DFT results

Calculations on TiRuCN (P3m1) with PBEsol yield a ΔHf of -0.26 eV/atom. With PBE, we obtain for NbIr3 (Pm-3m) a ΔHf of -0.61 eV/atom.